Calculated properties

compound & space group & case & method & density of states within about 0.4 eV of the Fermi level [states/eV per atom] \\
\hline
HfTi$_{2}$Nb$_{2}$N$_{5}$ & C2/m & neutral missing N atom ($\mathrm{v_{N}}$) (next to 2 Hf, 1 Nb and 3 Ti), 30-site supercell & DFT (PBE) & 0.423 \\